- Pca2_1 Hf0.5Zr0.5O2:(La,Y) with 6.25% La and 6.25% Y on the cation sublattice and 3.12% charge-compensating V_O on the O sublattice, zero external stress, one Hf14Zr14La2Y2O62 SQS supercell, one domain, index 1 for the long axis and 3 for the polar axis, pointing along P relative to fluorite: LDA (remark: not checked against measurements) e33 -1.09 C/m2, e31 -0.07 C/m2, e32 -0.92 C/m2, e15 0.23 C/m2, e24 0.84 C/m2
- Si- and Sn-codoped o-HfO2 (Pca2₁), Si at 6.25% and Sn at 6.25% of the cation sublattice, zero external stress, one Hf28Si2Sn2O64 SQS supercell, one domain, index 1 for the long axis and 3 for the polar axis, pointing along P relative to fluorite: r²SCAN (remark: not checked against measurements; the polar phase is strongly distorted) e33 -2.66 C/m2, e31 -3.37 C/m2, e32 -1.55 C/m2, e15 -0.50 C/m2, e24 0.53 C/m2
- wz-BeO with a cation-site Zn concentration of 25%, 0 GPa, Be36Zn12O48 quasirandom supercell, single configuration, one polar domain: LDA (remark: not checked against measurements) e33 0.71 C/m2, e31 -0.40 C/m2, e15 -0.24 C/m2, e31,f -0.61 C/m2
- Ge-doped polar orthorhombic Hf0.75Zr0.25O2 (Pca2₁) with Ge on 6.25% of cation sites, zero external stress, one Hf23Zr7Ge2O64 SQS supercell, one domain, index 1 for the long axis and 3 for the polar axis, pointing along P relative to fluorite: LDA (remark: not checked against measurements) e33 -1.70 C/m2, e31 -1.97 C/m2, e32 -1.67 C/m2, e15 -0.34 C/m2, e24 0.86 C/m2
- wurtzite GaN co-doped with Sr (25% of cation sites) and Ti (25% of cation sites), 0 GPa, Ga24Sr12Ti12N48 quasirandom supercell, single configuration, one polar domain: r2SCAN+rVV10 (remark: not checked against measurements) e33 1.17 C/m2, e31 -0.34 C/m2, e15 -0.27 C/m2, e31,f -0.91 C/m2
- Mg- and Mo-codoped o-ZrO2 (Pca2₁), Mg at 6.25% and Mo at 6.25% of the cation sublattice, zero external stress, one Zr28Mg2Mo2O64 SQS supercell, one domain, index 1 for the long axis and 3 for the polar axis, pointing along P relative to fluorite: r²SCAN (remark: not checked against measurements) e33 -2.15 C/m2, e31 -3.54 C/m2, e32 -2.54 C/m2, e15 -0.47 C/m2, e24 0.72 C/m2
- non-centrosymmetric orthorhombic Pca21 HfO2 with Se on 1.56% of the anion positions, zero stress, Hf32O63Se supercell, single domain, axis 1 ∥ long axis, axis 3 ∥ P (fluorite reference): r²SCAN (remark: not checked against measurements) e33 -1.35 C/m2, e31 -1.86 C/m2, e32 -1.52 C/m2, e15 -0.31 C/m2, e24 0.67 C/m2
- Lu-substituted polar orthorhombic HfO2 with Lu on 6.25% of cation sites and 1.56% of the O sites vacant to compensate it, (001) film, -2% biaxial strain, Hf30Lu2O63 SQS cell, single domain, axis 1 = long axis, axis 3 ∥ P (fluorite reference): r²SCAN (remark: not checked against measurements) e33 -0.59 C/m2, e31 -0.80 C/m2, e32 -1.34 C/m2, e15 -0.02 C/m2, e24 0.74 C/m2
- polar orthorhombic (Pca21) HfO2 with Y on 3.12% of the cation sites and F on 1.56% of the anion sites, stress-free, one quasi-random Hf31YO63F cell, single domain, axis 1 the long one and 3 along the polarization as counted from fluorite: LDA (remark: not checked against measurements) e33 -1.44 C/m2, e31 -1.24 C/m2, e32 -1.34 C/m2, e15 -0.16 C/m2, e24 0.70 C/m2
- Y-substituted polar orthorhombic ZrO2 with Y on 12.5% of cation sites and 3.12% of the O sites vacant to compensate it, (001) film, -2% biaxial strain, Zr28Y4O62 SQS cell, single domain, axis 1 = long axis, axis 3 ∥ P (fluorite reference): r2SCAN+rVV10 (remark: not checked against measurements; a more distorted form of the stress-free polar phase is lower; linear only in small strains; functionals disagree widely) e33 0.73 C/m2
- Pca2_1 HfO2:(Al,Gd) with 6.25% Al and 6.25% Gd on the cation sublattice and 3.12% charge-compensating V_O on the O sublattice, zero external stress, one Hf28Al2Gd2O62 SQS supercell, one domain, index 1 for the long axis and 3 for the polar axis, pointing along P relative to fluorite: PBEsol (remark: not checked against measurements; the polar phase is strongly distorted; functionals disagree widely) e33 -0.71 C/m2
- Mg-substituted polar orthorhombic Hf0.25Zr0.75O2 with Mg on 6.25% of cation sites and 3.12% of the O sites vacant to compensate it, zero external stress, one Zr23Hf7Mg2O62 SQS supercell, one domain, index 1 for the long axis and 3 for the polar axis, pointing along P relative to fluorite: LDA (remark: not checked against measurements) e33 -0.82 C/m2, e31 0.09 C/m2, e32 -1.05 C/m2, e15 0.13 C/m2, e24 0.84 C/m2